First-principles data

Crystal & Symmetry & System & Theory & Lowest ω$_{opt}$(Γ) (< 0 if imaginary) [1/cm] \\
\hline
GaAl3N3As & Cm & at 6 GPa & SevenNet-0 (machine-learned potential) & 89.11 \\
AgAlHgTe$_{3}$ & Cm, #8 & - & hybrid DFT (HSE06) & 26.72 \\